* PdNi7Si8 (10-1) [P-1, No. 2], nonmagnetic calculation: r2SCAN surface formation energy 1.82 J/m2
* Al4Ag3Ta4C2 [P-3m1, No. 164]: r2SCAN modulus of rigidity (G) 80 GPa, tensile modulus 204 GPa
* RbCsS [Pnma, No. 62]: rev-vdW-DF2 net magnetic moment μ 0.00 Bohr magnetons per atom
* IrNiSr2 (0001) [R3m, No. 160]: r²SCAN+rVV10 surface formation energy 0.35 J/m2